First-principles data

## gaseous W(NMe2)⁻, quintet, anion of: (dimethylamido)tungsten
ωB97X-D3(BJ) results
d(W–N): 2.014 Å

## amorphous-phase SiO2, one N2 molecule, deepest energy well in a single cell, centered 3.2 Å from the closest atom of the undisturbed matrix, with a closest contact of 3.16 Å between N and O
PBE0-D3(BJ) on r²SCAN+rVV10 geometries results
remark: not checked against measurements; a learned potential made the glass
E_sol (vs. free gas, < 0 if bound): -0.26 eV